Relaxed structures from a DFT study of interstitial Fe in Zn4SeS3 (P-43m)

They can include metastable forms and reference structures, such as a clean host or a free molecule. Learned potentials proposed many of the starting structures, and made any amorphous part.

A periodic cell (FeS18Se6Zn24, charge +2, atomic moments summing to 3.8 μB), relaxed in r2SCAN:
49
Lattice="-5.4591 -5.4591 5.4591 -5.4591 5.4591 5.4591 -5.4591 0 -10.9182" pbc="T T T"
Zn -6.875 1.388 -6.861
S -8.202 -2.747 -5.478
Se -5.481 0.018 -5.456
S -8.196 2.799 -5.472
Zn -9.523 1.392 -4.081
Zn -6.865 -1.375 -4.037
Zn -9.626 -3.892 -3.931
S -10.863 2.822 -2.815
S -5.478 -2.697 -2.73
S -10.996 -2.645 -2.676
S -8.224 0.013 -2.732
S -2.707 0.005 -2.717
S -5.406 2.656 -2.654
Zn -12.238 1.574 -1.569
Zn -6.849 -4.004 -1.39
Zn -9.527 -1.37 -1.385
Zn -4.057 -1.382 -1.409
Zn -6.891 1.369 -1.365
Zn -9.526 4.102 -1.383
S -8.228 -2.717 -0.012
Se -16.303 0.026 -0.036
Fe -13.658 0 -0.027
Se -11.02 0.038 0.006
Se -5.473 -0.024 -0.017
S -8.236 2.729 -0.025
Zn -4.06 1.368 1.335
Zn -9.492 -4.084 1.399
Zn -6.894 -1.379 1.375
Zn -1.43 -1.366 1.365
Zn -9.54 1.454 1.439
Zn -6.911 4.08 1.356
Zn -12.209 -1.532 1.563
S -5.545 2.651 2.625
S -5.474 -2.694 2.697
S -13.647 0.031 2.674
S -8.235 -0.002 2.699
S -2.731 0.015 2.712
Zn -4.197 3.909 3.872
Zn -6.859 -3.998 4.008
Zn -4.098 -1.375 4.015
Zn -6.913 1.372 4.041
Zn -9.508 -1.374 4.083
Se -10.939 0.01 5.448
Se -5.465 0.021 5.438
S -8.182 2.744 5.445
S -8.175 -2.724 5.458
Zn -6.878 -1.362 6.821
Zn -9.567 1.453 6.821
S -8.222 0.025 8.215

A periodic cell (FeS18Se6Zn24, charge +4, atomic moments summing to 2.1 μB), relaxed in r2SCAN with forces of up to 0.18 eV/Å left:
49
Lattice="-5.4591 -5.4591 5.4591 -5.4591 5.4591 5.4591 -5.4591 0 -10.9182" pbc="T T T"
Zn -6.875 -1.401 -9.498
Zn -6.911 1.403 -6.842
Se -5.457 0.038 -5.467
S -8.216 2.729 -5.452
S -8.162 -2.761 -5.415
Se -10.926 -0.029 -5.403
Zn -9.534 1.413 -4.066
Zn -9.75 -4.041 -4.03
Zn -6.875 -1.21 -4.028
Zn -4.086 1.385 -4.001
S -5.568 -2.777 -2.732
S -10.987 -2.694 -2.684
S -8.233 0.04 -2.691
S -2.724 -0.004 -2.728
S -10.909 2.744 -2.738
S -5.466 2.725 -2.688
Zn -12.339 1.389 -1.57
Zn -9.479 -1.459 -1.461
Zn -6.853 1.41 -1.38
Zn -9.633 3.925 -1.257
Zn -3.847 -1.239 -1.185
Zn -6.897 -4.017 -1.141
Se -10.94 0.02 0.02
Se -5.502 -0.016 0.013
Se -0.038 -0.019 -0.009
S -8.177 2.718 0.036
S -8.275 -2.685 0.07
Zn -12.337 -1.545 1.421
Zn -6.891 -1.399 1.428
Fe -12.398 1.367 1.407
Zn -4.073 1.398 1.408
Zn -6.837 4.04 1.448
Zn -9.379 1.395 1.473
S -5.502 -2.75 2.727
S -2.726 0 2.726
S -5.461 2.702 2.748
S -13.646 0.038 2.766
S -8.177 -0.012 2.794
Zn -4.248 -1.242 3.879
Zn -6.9 -4.031 4.089
Zn -9.527 -1.4 4.086
Zn -6.835 1.402 4.09
Zn -4.093 4.048 4.06
S -8.226 -2.732 5.47
Se -10.917 -0.013 5.503
S -8.171 2.691 5.504
Zn -6.931 -1.411 6.858
Zn -9.536 1.41 6.89
S -8.235 -0.02 8.193

A periodic cell (FeS18Se6Zn24, charge +4, atomic moments summing to 3.7 μB), relaxed in r2SCAN:
49
Lattice="-5.4591 -5.4591 5.4591 -5.4591 5.4591 5.4591 -5.4591 0 -10.9182" pbc="T T T"
Zn -6.921 1.404 -6.833
Se -5.461 0.048 -5.465
S -8.177 -2.763 -5.376
Se -10.926 -0.023 -5.42
S -8.239 2.722 -5.447
Zn -9.547 1.405 -4.06
Zn -9.76 -4.044 -4.026
Zn -6.882 -1.191 -4.034
S -5.544 -2.761 -2.738
S -10.994 -2.692 -2.673
S -2.74 0 -2.728
S -8.228 0.053 -2.672
S -10.925 2.741 -2.735
S -5.467 2.724 -2.687
Zn -9.44 -1.497 -1.49
Zn -12.347 1.4 -1.549
Zn -6.845 1.418 -1.355
Zn -9.656 3.926 -1.25
Zn -6.892 -4.042 -1.157
Zn -3.882 -1.258 -1.211
Se -10.934 0.009 0.03
Se -5.488 -0.015 0.02
Se -0.046 -0.016 -0.005
S -8.174 2.745 0.026
S -8.26 -2.696 0.065
Zn -12.343 -1.565 1.421
Zn -6.883 -1.401 1.426
Zn -1.426 -1.406 1.416
Fe -12.324 1.376 1.409
Zn -4.076 1.407 1.408
Zn -9.55 -4.065 1.457
Zn -9.356 1.4 1.451
Zn -6.853 4.046 1.46
S -5.502 -2.756 2.73
S -13.644 0.05 2.729
S -2.731 0.007 2.728
S -8.18 -0.018 2.784
S -5.462 2.715 2.752
Zn -4.242 -1.253 3.876
Zn -6.906 -4.052 4.083
Zn -9.518 -1.408 4.097
Zn -6.843 1.395 4.083
Zn -4.096 4.054 4.06
S -8.21 -2.731 5.478
Se -10.92 -0.023 5.503
S -8.18 2.695 5.49
Zn -6.916 -1.399 6.867
Zn -9.54 1.404 6.881
S -8.233 -0.008 8.197

A periodic cell (FeS18Se6Zn24, atomic moments summing to 2.1 μB), relaxed in r2SCAN:
49
Lattice="-5.4591 -5.4591 5.4591 -5.4591 5.4591 5.4591 -5.4591 0 -10.9182" pbc="T T T"
Zn -6.881 1.366 -6.864
S -8.173 -2.757 -5.618
Se -10.899 -5.438 -5.45
S -8.189 2.707 -5.484
Se -10.92 -0.01 -5.449
Se -5.483 -0.011 -5.44
Zn -9.52 1.416 -4.076
Zn -12.295 4.065 -4.075
Zn -9.579 -4.001 -3.995
Zn -6.923 -1.339 -3.988
S -10.901 2.731 -2.756
S -10.981 -2.717 -2.707
S -2.687 -0.011 -2.728
S -8.214 0.06 -2.699
S -5.423 2.701 -2.737
Zn -12.292 1.363 -1.495
Zn -6.909 -3.988 -1.367
Zn -14.974 -1.391 -1.393
Zn -9.488 -1.445 -1.435
Zn -4.003 -1.374 -1.365
Zn -6.829 1.411 -1.399
Zn -9.555 4.031 -1.357
S -8.212 -2.722 0.048
Se -10.898 -0.014 -0.012
Se -5.454 -0.015 0
S -8.152 2.727 -0.016
Zn -9.505 -4.105 1.414
Zn -12.294 -1.481 1.381
Zn -6.84 -1.418 1.41
Zn -9.411 1.363 1.38
Zn -4.06 1.4 1.396
Zn -6.832 4.062 1.384
Fe -12.615 1.705 1.643
S -5.448 -2.751 2.712
S -13.624 -0.13 2.718
S -8.141 -0.027 2.745
S -2.73 -0.012 2.699
S -10.764 2.7 2.71
S -5.446 2.737 2.728
Zn -9.524 -1.389 4.05
Zn -4.099 -1.366 4.016
Zn -6.846 -4.055 4.063
Zn -6.837 1.406 4.06
S -8.205 -2.739 5.439
Se -10.93 0.019 5.43
S -8.159 2.72 5.467
Zn -6.888 -1.421 6.832
Zn -9.513 1.388 6.836
S -8.2 -0.03 8.151

A periodic cell (FeS18Se6Zn24, charge -2, atomic moments summing to 1.9 μB), relaxed in r2SCAN:
49
Lattice="-5.4591 -5.4591 5.4591 -5.4591 5.4591 5.4591 -5.4591 0 -10.9182" pbc="T T T"
Zn -6.904 1.319 -6.929
S -8.246 -2.788 -5.718
S -8.241 2.643 -5.576
Se -5.477 -0.04 -5.49
Se -10.834 -5.375 -5.381
Zn -6.969 -1.505 -4.227
Zn -9.529 1.384 -4.094
Zn -12.245 4.106 -4.117
Zn -8.783 -3.37 -3.373
S -11.121 -2.758 -2.796
S -11 2.632 -2.779
S -5.433 2.69 -2.768
S -2.663 0.036 -2.738
S -8.184 0.145 -2.691
Fe -7.311 -2.051 -1.944
Zn -9.632 -1.492 -1.492
Zn -12.4 1.29 -1.513
Zn -3.913 -1.353 -1.373
Zn -6.863 1.477 -1.392
Zn -9.612 3.879 -1.392
Se -10.974 -0.036 -0.03
Se -5.466 -0.004 -0.013
S -8.215 2.696 0.059
S -8.194 -2.629 0.173
Zn -12.334 -1.569 1.303
Zn -9.495 -4.101 1.367
Zn -9.585 1.369 1.416
Zn -4.082 1.415 1.364
Zn -6.874 4.048 1.399
Zn -6.884 -1.335 1.484
S -13.797 -0.408 2.597
S -2.777 -0.031 2.644
S -5.498 -2.748 2.688
S -5.48 2.718 2.719
S -8.212 0.047 2.789
S -10.702 2.816 2.804
Zn -12.561 1.103 3.817
Zn -9.57 -1.396 4.019
Zn -4.096 -1.422 3.953
Zn -6.788 -4.115 4.106
Zn -6.853 1.412 4.091
Zn -4.163 4.096 4.093
S -8.247 -2.752 5.374
Se -5.473 -0.057 5.435
Se -11.016 -0.004 5.378
S -8.15 2.724 5.502
Zn -6.964 -1.435 6.793
Zn -9.598 1.404 6.78
S -8.31 -0.055 8.086

A periodic cell (FeS18Se6Zn24, charge -4, atomic moments summing to 2 μB), relaxed in r2SCAN with forces of up to 0.11 eV/Å left:
49
Lattice="-5.4591 -5.4591 5.4591 -5.4591 5.4591 5.4591 -5.4591 0 -10.9182" pbc="T T T"
Zn -6.836 1.189 -6.905
S -8.384 2.263 -5.681
Se -5.322 -0.17 -5.624
S -8.217 -2.649 -5.358
Zn -4.042 1.289 -4.174
Zn -9.77 -3.958 -4.12
Zn -6.803 -1.301 -4.095
Zn -9.632 1.249 -4.046
S -2.692 -0.034 -2.784
S -11.107 -2.656 -2.693
S -5.378 -2.659 -2.743
S -8.215 -0.068 -2.72
S -11.078 2.581 -2.746
Zn -7.386 2.027 -1.988
Zn -9.1 3.843 -1.897
Zn -9.531 -1.456 -1.374
Zn -4.074 -1.297 -1.376
Zn -12.427 1.148 -1.427
Zn -6.777 -3.832 -1.329
Zn -14.107 -0.786 -0.56
Se -5.556 0.069 -0.101
Se -0.143 -0.038 -0.026
S -8.141 -2.656 0.116
Se -10.654 0.017 0.136
S -8.107 2.767 0.144
Fe -12.839 0.603 0.887
Zn -6.782 -1.304 1.416
Zn -4.201 1.334 1.403
Zn -12.96 -1.746 1.546
Zn -9.346 1.43 1.465
Zn -6.737 3.987 1.467
S -10.765 -2.803 2.6
S -2.776 -0.12 2.625
S -5.463 -2.778 2.698
S -8.113 -0.016 2.826
S -5.383 2.734 2.788
S -13.841 0.606 2.953
Zn -6.921 -4.086 4.023
Zn -9.532 -1.467 3.974
Zn -4.039 -1.458 4.036
Zn -6.76 1.425 4.034
S -8.281 -2.82 5.416
Se -5.549 -0.154 5.427
Se -10.958 -0.036 5.351
S -8.231 2.7 5.365
Zn -9.575 1.378 6.728
Zn -7.033 -1.453 6.794
Zn -6.906 3.938 6.816
S -8.349 -0.055 7.983

A periodic cell (FeS18Se6Zn24, charge -4, atomic moments summing to 3.4 μB), relaxed in r2SCAN with forces of up to 0.10 eV/Å left:
49
Lattice="-5.4591 -5.4591 5.4591 -5.4591 5.4591 5.4591 -5.4591 0 -10.9182" pbc="T T T"
Zn -6.834 1.201 -6.908
S -8.442 2.285 -5.749
Se -5.358 -0.173 -5.602
S -8.262 -2.617 -5.464
Zn -4.042 1.271 -4.181
Zn -9.731 -3.92 -4.148
Zn -6.831 -1.337 -4.122
Zn -9.611 1.286 -4.019
Zn -7.424 3.533 -3.911
S -5.406 -2.684 -2.751
S -2.689 -0.029 -2.765
S -11.104 2.593 -2.753
S -11.117 -2.654 -2.711
S -8.224 -0.119 -2.744
S -8.533 -4.862 -2.412
Zn -9.057 3.727 -2.021
Zn -7.344 1.922 -1.905
Zn -9.528 -1.512 -1.401
Zn -4.095 -1.29 -1.382
Zn -12.467 1.145 -1.353
Zn -6.787 -3.898 -1.343
Zn -14.046 -0.773 -0.471
Se -5.594 0.088 -0.124
Se -0.077 -0.033 -0.03
Se -10.575 0.106 0.028
S -8.144 -2.677 0.093
S -8.129 2.84 0.155
Fe -12.699 0.482 1.102
Zn -6.805 -1.311 1.397
Zn -4.216 1.358 1.38
Zn -9.308 1.466 1.489
Zn -6.733 4.003 1.499
S -10.748 -2.827 2.605
S -2.785 -0.08 2.592
S -5.467 -2.746 2.689
S -8.12 -0.02 2.815
S -5.375 2.741 2.795
Zn -6.89 -4.075 4.02
Zn -9.528 -1.47 3.972
Zn -4.1 -1.352 4.013
Zn -6.786 1.456 4.03
S -8.263 -2.816 5.412
Se -5.58 -0.089 5.444
Se -10.944 -0.037 5.36
S -8.243 2.73 5.36
Zn -9.56 1.396 6.738
Zn -7.042 -1.427 6.801
Zn -6.897 3.966 6.808
S -8.358 -0.046 8.008

A periodic cell (FeS18Se6Zn24, charge -3, atomic moments summing to 1.2 μB), relaxed in r2SCAN with forces of up to 0.16 eV/Å left:
49
Lattice="-5.4591 -5.4591 5.4591 -5.4591 5.4591 5.4591 -5.4591 0 -10.9182" pbc="T T T"
Zn -6.835 1.209 -6.903
Se -5.335 -0.165 -5.623
S -8.297 2.385 -5.619
S -8.226 -2.684 -5.421
Zn -4.035 1.268 -4.177
Zn -9.796 -3.887 -4.121
Zn -6.803 -1.331 -4.118
Zn -9.619 1.294 -4.073
S -8.222 -0.075 -2.769
S -2.694 -0.046 -2.767
S -11.04 2.632 -2.772
S -5.42 -2.681 -2.74
S -11.129 -2.641 -2.703
Zn -7.307 1.926 -1.874
Zn -9.049 3.756 -1.902
Zn -9.513 -1.496 -1.458
Zn -6.828 -3.896 -1.367
Zn -4.089 -1.31 -1.369
Zn -12.375 1.277 -1.421
Zn -14.104 -0.789 -0.563
Se -5.577 0.076 -0.113
Se -10.718 -0.033 0.042
Se -0.076 -0.024 -0.025
S -8.171 -2.679 0.059
S -8.165 2.735 0.181
Fe -12.751 0.524 0.925
Zn -6.825 -1.308 1.376
Zn -4.212 1.352 1.39
Zn -9.446 1.393 1.47
Zn -6.76 3.963 1.48
Zn -12.791 -1.802 1.684
S -10.721 -2.831 2.641
S -2.785 -0.088 2.635
S -5.494 -2.748 2.689
S -8.156 -0.023 2.797
S -5.374 2.742 2.795
S -13.885 0.536 2.852
Zn -6.906 -4.083 4.017
Zn -9.516 -1.463 4.018
Zn -4.08 -1.424 4.02
Zn -6.801 1.442 3.99
S -8.246 -2.807 5.443
Se -5.56 -0.1 5.417
Se -10.978 -0.044 5.372
S -8.242 2.699 5.388
Zn -7.037 -1.396 6.818
Zn -9.604 1.381 6.764
Zn -6.91 3.978 6.809
S -8.316 0.009 8.078

A periodic cell (FeS18Se6Zn24, charge -1, atomic moments summing to 1.2 μB), relaxed in r2SCAN:
49
Lattice="-5.4591 -5.4591 5.4591 -5.4591 5.4591 5.4591 -5.4591 0 -10.9182" pbc="T T T"
Zn -6.909 1.353 -6.934
S -8.235 -2.765 -5.63
Se -5.476 -0.015 -5.517
S -8.242 2.665 -5.546
Se -10.826 -5.372 -5.38
Zn -6.937 -1.42 -4.239
Zn -4.074 1.35 -4.09
Zn -9.567 1.378 -4.12
Zn -8.784 -3.413 -3.377
S -11.03 -2.744 -2.772
S -10.989 2.656 -2.781
S -5.465 2.694 -2.772
S -2.704 0.013 -2.749
S -8.22 0.082 -2.721
Fe -7.287 -2.026 -1.929
Zn -12.398 1.324 -1.495
Zn -9.656 -1.419 -1.44
Zn -3.981 -1.388 -1.4
Zn -6.872 1.431 -1.407
Zn -9.605 3.924 -1.412
Se -10.993 -0.012 -0.021
Se -5.481 -0.018 -0.023
S -8.22 2.695 0.019
S -8.209 -2.683 0.09
Zn -12.351 -1.518 1.314
Zn -6.885 -1.381 1.443
Zn -9.567 1.352 1.377
Zn -4.081 1.404 1.377
Zn -6.884 4.035 1.394
S -13.754 -0.273 2.642
S -5.495 -2.758 2.691
S -8.226 0.011 2.744
S -2.767 -0.034 2.659
S -5.491 2.708 2.716
S -10.797 2.761 2.756
Zn -9.552 -1.431 4.024
Zn -4.099 -1.425 3.975
Zn -12.46 1.115 3.953
Zn -6.794 -4.143 4.095
Zn -6.878 1.393 4.059
Zn -4.171 4.096 4.089
S -8.225 -2.77 5.394
Se -5.491 -0.051 5.416
Se -10.955 -0.035 5.427
S -8.169 2.722 5.469
Zn -6.923 -1.439 6.8
Zn -9.554 1.406 6.811
Zn -6.796 4.107 6.773
S -8.271 -0.059 8.112

A periodic cell (FeS18Se6Zn24, charge -1, atomic moments summing to 2.8 μB), relaxed in r2SCAN:
49
Lattice="-5.4591 -5.4591 5.4591 -5.4591 5.4591 5.4591 -5.4591 0 -10.9182" pbc="T T T"
Zn -6.936 1.315 -6.915
S -8.245 -2.803 -5.671
S -8.24 2.666 -5.552
Se -5.481 -0.037 -5.501
Se -10.824 -5.384 -5.375
Zn -6.944 -1.519 -4.269
Zn -9.565 1.407 -4.12
Zn -4.09 1.322 -4.045
Zn -8.803 -3.355 -3.357
S -11.117 -2.788 -2.798
S -10.987 2.654 -2.771
S -2.685 0.011 -2.732
S -8.179 0.14 -2.717
Fe -7.322 -1.917 -1.892
Zn -9.716 -1.492 -1.493
Zn -12.396 1.303 -1.516
Zn -3.949 -1.377 -1.376
Zn -6.853 1.485 -1.396
Zn -9.592 3.924 -1.415
Se -10.978 -0.024 -0.036
Se -5.483 -0.02 -0.019
S -8.204 2.715 0.03
S -8.218 -2.692 0.155
Zn -12.352 -1.518 1.312
Zn -9.524 1.332 1.359
Zn -4.08 1.403 1.377
Zn -6.865 4.05 1.397
Zn -6.867 -1.388 1.477
S -13.753 -0.28 2.635
S -5.488 -2.77 2.699
S -10.909 -2.746 2.689
S -2.782 -0.05 2.655
S -5.483 2.709 2.712
S -10.724 2.767 2.741
S -8.202 0.011 2.756
Zn -12.489 1.17 3.896
Zn -9.555 -1.407 4.025
Zn -4.098 -1.432 3.973
Zn -6.788 -4.137 4.113
Zn -6.861 1.398 4.067
Zn -4.167 4.095 4.085
S -8.249 -2.773 5.376
Se -5.479 -0.059 5.43
Se -10.98 -0.004 5.397
S -8.158 2.72 5.478
Zn -6.96 -1.446 6.782
Zn -9.562 1.402 6.8
Zn -6.79 4.105 6.784
S -8.283 -0.064 8.095

A periodic cell (FeS18Se6Zn24, charge +1, atomic moments summing to 2.8 μB), relaxed in r2SCAN:
49
Lattice="-5.4591 -5.4591 5.4591 -5.4591 5.4591 5.4591 -5.4591 0 -10.9182" pbc="T T T"
Zn -6.876 1.387 -6.868
S -8.215 -2.699 -5.541
Se -5.449 0.016 -5.475
S -8.194 2.707 -5.476
Zn -9.617 -4.061 -4.061
Zn -6.857 -1.298 -4.061
Zn -9.513 1.387 -4.076
S -10.906 2.719 -2.759
S -10.932 -2.722 -2.716
S -8.197 0.01 -2.709
S -2.7 0.003 -2.745
S -5.432 2.705 -2.733
Zn -12.332 1.4 -1.499
Zn -9.499 -1.426 -1.421
Zn -6.834 1.403 -1.399
Zn -6.861 -4.059 -1.308
Zn -3.974 -1.317 -1.326
Zn -9.58 3.978 -1.336
S -8.2 -2.719 0.008
Se -10.937 0.022 0.019
Se -5.461 0.006 0.007
S -8.158 2.724 -0.005
Zn -9.502 -4.077 1.404
Zn -12.319 -1.503 1.401
Zn -6.842 -1.407 1.398
Zn -9.421 1.403 1.417
Zn -4.057 1.407 1.4
Zn -6.833 4.057 1.397
Fe -12.474 1.545 1.561
S -5.456 -2.746 2.711
S -13.67 -0.099 2.743
S -8.161 -0.018 2.734
S -2.713 -0.002 2.703
S -5.454 2.725 2.726
S -10.832 2.764 2.753
Zn -9.502 -1.41 4.049
Zn -4.131 -1.323 3.975
Zn -4.053 4.047 4.048
Zn -6.855 -4.05 4.057
Zn -6.847 1.405 4.057
Se -5.459 5.446 5.435
S -8.191 -2.741 5.451
Se -10.897 -0.014 5.451
Se -5.465 -0.002 5.465
S -8.174 2.718 5.462
Zn -6.868 -1.416 6.836
Zn -6.846 4.055 6.843
Zn -9.509 1.392 6.851
S -8.191 -0.025 8.166

A periodic cell (FeS18Se6Zn24, charge +3, atomic moments summing to 4.5 μB), relaxed in r2SCAN:
49
Lattice="-5.4591 -5.4591 5.4591 -5.4591 5.4591 5.4591 -5.4591 0 -10.9182" pbc="T T T"
Zn -6.923 1.398 -6.839
Se -5.455 0.04 -5.471
S -8.237 2.724 -5.455
S -8.172 -2.766 -5.376
Se -10.934 -0.021 -5.416
Zn -9.553 1.4 -4.071
Zn -9.768 -4.049 -4.03
Zn -6.882 -1.192 -4.034
Zn -4.085 1.39 -4.002
S -5.537 -2.761 -2.742
S -11.001 -2.685 -2.68
S -2.737 0.004 -2.727
S -8.235 0.052 -2.676
S -10.929 2.745 -2.744
S -5.466 2.718 -2.684
Zn -12.349 1.398 -1.56
Zn -9.432 -1.508 -1.493
Zn -6.842 1.398 -1.351
Zn -9.65 3.92 -1.26
Zn -6.886 -4.053 -1.159
Zn -3.898 -1.25 -1.219
Se -10.936 0.009 0.028
Se -5.489 -0.017 0.031
Se -0.048 -0.017 -0.006
S -8.166 2.749 0.025
S -8.245 -2.694 0.07
Zn -12.339 -1.584 1.42
Zn -1.44 -1.392 1.405
Fe -12.319 1.372 1.406
Zn -9.346 1.398 1.447
Zn -4.081 1.411 1.411
Zn -6.865 -1.39 1.451
Zn -6.838 4.058 1.47
S -5.491 -2.758 2.745
S -2.738 0 2.738
S -13.642 0.05 2.72
S -8.182 -0.012 2.79
S -5.463 2.711 2.755
Zn -4.228 -1.263 3.914
Zn -6.905 -4.038 4.091
Zn -9.533 -1.395 4.093
Zn -6.837 1.405 4.089
Zn -4.098 4.058 4.065
S -8.227 -2.733 5.474
Se -10.921 -0.019 5.505
S -8.189 2.698 5.485
Zn -6.933 -1.39 6.846
Zn -9.542 1.413 6.877
S -8.237 -0.009 8.198

A periodic cell (FeS18Se6Zn24, charge +2, atomic moments summing to 3.7 μB), relaxed in r2SCAN with forces of up to 0.16 eV/Å left:
49
Lattice="-5.4591 -5.4591 5.4591 -5.4591 5.4591 5.4591 -5.4591 0 -10.9182" pbc="T T T"
S -8.153 -0.022 -8.195
Fe -6.823 -1.424 -6.865
Zn -6.821 1.517 -6.861
S -8.156 -2.768 -5.503
Se -5.398 0.01 -5.458
S -8.169 2.74 -5.455
Zn -9.396 1.29 -4.148
Zn -9.559 -4.174 -3.984
Zn -6.814 -1.423 -3.954
S -10.875 -2.728 -2.763
S -8.154 -0.016 -2.715
S -2.705 -0.039 -2.743
S -10.9 2.698 -2.739
S -5.43 2.704 -2.732
Zn -9.488 -1.422 -1.399
Zn -4.037 -1.421 -1.418
Zn -12.296 1.183 -1.442
Zn -6.8 1.379 -1.388
Zn -9.344 4.038 -1.404
S -8.157 -2.753 -0.031
Se -10.863 -0.03 0.004
Se -5.426 -0.048 -0.009
S -8.136 2.694 0.003
Zn -4.13 1.488 1.275
Zn -12.25 -1.426 1.39
Zn -6.85 -1.415 1.382
Zn -9.471 1.38 1.397
Zn -6.82 4.051 1.388
Zn -9.386 -3.981 1.487
S -5.458 -2.776 2.68
S -13.577 -0.015 2.708
S -8.164 -0.032 2.71
S -10.876 2.692 2.722
S -5.436 2.708 2.723
Zn -6.846 -4.083 4.023
Zn -9.494 -1.404 4.045
Zn -4.204 -1.427 4.024
Zn -6.848 1.372 4.013
Zn -4.048 4.027 4.034
Zn -12.26 1.379 4.07
S -8.147 -2.751 5.423
Se -10.891 -0.036 5.444
S -8.179 2.682 5.415
Se -5.462 -0.003 5.457
Zn -6.843 4.027 6.68
Zn -6.85 -1.432 6.829
Zn -9.51 1.372 6.818
S -8.202 -0.057 8.136
Se -10.878 -0.002 10.874

A periodic cell (FeS18Se6Zn24, charge +2, atomic moments summing to 3.7 μB), relaxed in r2SCAN:
49
Lattice="-5.4591 -5.4591 5.4591 -5.4591 5.4591 5.4591 -5.4591 0 -10.9182" pbc="T T T"
Zn -6.847 -1.236 -9.525
S -8.192 0.022 -8.163
Zn -9.423 -1.507 -6.948
Zn -6.801 1.378 -6.845
Zn -9.581 3.931 -6.781
Se -10.879 -0.047 -5.483
Se -5.439 -0.035 -5.458
S -8.134 2.718 -5.468
S -8.184 -2.731 -5.438
Zn -12.289 -1.576 -4.081
Zn -9.363 1.365 -4.063
Zn -9.492 -4.087 -4.047
Zn -6.826 -1.413 -4.045
Fe -12.302 1.356 -4.046
S -2.701 -0.026 -2.752
S -10.917 2.72 -2.751
S -10.879 -2.765 -2.722
S -8.146 -0.028 -2.712
S -5.435 2.698 -2.738
Zn -4.139 -1.333 -1.519
Zn -6.859 -4.065 -1.402
Zn -9.488 -1.419 -1.401
Zn -6.805 1.379 -1.399
Zn -9.384 4.125 -1.311
Zn -12.288 1.381 -1.247
S -8.186 -2.759 -0.012
Se -16.336 0.014 -0.037
Se -10.876 -0.041 0.011
Se -5.438 -0.04 0.009
S -8.157 2.683 -0.007
Zn -9.502 -4.075 1.391
Zn -12.275 -1.416 1.42
Zn -6.876 -1.424 1.366
Zn -9.497 1.383 1.393
Zn -4.055 1.376 1.373
Zn -6.853 4.037 1.381
S -5.487 -2.728 2.743
S -13.62 -0.019 2.71
S -8.186 -0.035 2.71
S -10.906 2.685 2.716
S -5.438 2.71 2.702
Zn -6.849 1.367 3.935
Zn -6.877 -4.087 4.048
Zn -9.513 -1.425 4.036
S -8.197 -2.765 5.436
Se -10.925 -0.041 5.426
S -8.165 2.718 5.481
Zn -9.681 1.384 6.85
S -8.177 -0.029 8.174

A periodic cell (FeS18Se6Zn24, charge +1, atomic moments summing to 2.9 μB), relaxed in r2SCAN:
49
Lattice="-5.4591 -5.4591 5.4591 -5.4591 5.4591 5.4591 -5.4591 0 -10.9182" pbc="T T T"
Se -5.454 -0.004 -10.867
S -8.163 -0.017 -8.164
Zn -9.476 -1.413 -6.836
Zn -6.838 1.382 -6.837
Zn -9.517 4.04 -6.751
Se -10.873 0.021 -5.474
Se -5.434 -0.017 -5.456
S -8.16 -2.735 -5.436
S -8.168 2.703 -5.449
Zn -9.458 -4.085 -4.043
Zn -12.071 -1.431 -4.03
Zn -6.828 -1.398 -4.047
Zn -9.477 1.38 -4.032
Zn -12.321 4.043 -4.041
S -10.837 -2.773 -2.681
S -8.158 -0.015 -2.717
S -2.738 -0.006 -2.718
S -10.886 2.731 -2.745
S -5.47 2.714 -2.747
S -13.693 0.123 -2.611
Zn -6.871 -4.033 -1.421
Zn -9.462 -1.397 -1.372
Zn -4.071 -1.399 -1.39
Zn -6.852 1.403 -1.396
Zn -9.502 4.06 -1.406
Zn -12.193 1.473 -1.32
S -8.17 -2.75 0.023
Se -10.888 -0.026 0.014
Se -5.488 -0.027 0.003
S -8.191 2.721 -0.009
Zn -9.516 -4.066 1.401
Zn -12.307 -1.413 1.391
Zn -6.878 -1.404 1.41
Zn -4.078 1.287 1.427
Zn -9.514 1.405 1.398
Zn -6.933 4.05 1.403
S -5.458 -2.689 2.746
S -13.607 -0.024 2.739
S -8.187 0.009 2.729
S -10.902 2.718 2.74
S -5.444 2.745 2.717
Zn -6.749 -4.141 3.987
Zn -9.534 -1.406 3.975
Zn -6.883 1.376 4.081
S -8.235 -2.855 5.358
Se -10.921 -0.016 5.476
S -8.178 2.74 5.451
Fe -9.022 -1.375 6.846
Zn -9.534 1.496 6.859

A periodic cell (FeS18Se6Zn24, charge +1, atomic moments summing to 2.9 μB), relaxed in r2SCAN:
49
Lattice="-5.4591 -5.4591 5.4591 -5.4591 5.4591 5.4591 -5.4591 0 -10.9182" pbc="T T T"
S -8.155 -0.041 -8.172
Zn -6.849 1.396 -6.853
S -8.186 -2.764 -5.501
Se -5.444 -0.007 -5.466
S -8.178 2.724 -5.462
Zn -9.527 -4.064 -4.094
Zn -6.843 -1.452 -4.129
Zn -12.301 -1.39 -4.069
Zn -9.553 1.409 -4.112
Zn -12.29 4.049 -4.077
S -10.939 -2.761 -2.762
S -8.276 -0.109 -2.843
S -2.747 0.026 -2.716
S -10.899 2.727 -2.741
S -5.479 2.716 -2.686
Zn -7.019 1.212 -1.564
Zn -6.881 -4.038 -1.445
Zn -9.569 -1.453 -1.414
Zn -14.935 -1.385 -1.404
Zn -4.043 -1.419 -1.413
Zn -12.297 1.385 -1.427
Zn -9.5 4.077 -1.427
S -8.126 2.718 -0.054
Fe -5.49 2.712 -0.129
S -8.193 -2.728 -0.013
Se -10.907 -0.013 -0.01
Se -5.462 0.018 -0.045
Zn -9.528 -4.049 1.393
Zn -12.326 -1.388 1.403
Zn -6.848 -1.408 1.366
Zn -9.525 1.429 1.351
Zn -3.963 1.342 1.462
Zn -6.875 4.157 1.474
S -5.455 -2.724 2.696
S -13.651 0.015 2.705
S -8.142 0.054 2.651
S -10.906 2.736 2.709
S -5.432 2.734 2.711
Zn -6.827 -4.052 4.036
Zn -9.388 -1.261 3.994
Zn -6.85 1.417 4.048
Zn -4.062 -1.423 4.055
S -8.179 -2.726 5.432
Se -10.912 0.041 5.429
Se -5.471 -0.006 5.416
S -8.179 2.729 5.447
Zn -9.492 1.409 6.863
S -8.173 -0.003 8.163
Se -10.916 -0.01 10.887
